{"compound": "SiO₂(101) (α-cristobalite, 4.9 single silanols/nm²)", "system": "reaction B-O-H* + SiH3(NiPr2) → B-O-SiH3* + HNiPr2 (next cycle's ligand exchange; following O-H* + BCl3 → O-BCl2* + HCl and then O-BCl2* + H2O → O-BCl(OH)* + HCl and then O-BCl(OH)* + H2O → O-B(OH)2* + HCl; the grafted B is bonded to one O of the surface), A_cell = 1.63 nm²", "method": "HSE06-D3(BJ)//r²SCAN+rVV10", "remark": "not checked against measurements", "energy change on reactant adsorption (adsorbed minus separated) [eV]": -0.79, "overall reaction energy ΔE (isolated reactants → isolated products) [eV]": -0.53, "ΔE (separated reactants → adsorbed products, before desorption) [eV]": -0.92, "ΔE_des (gaseous product) [eV]": 0.39}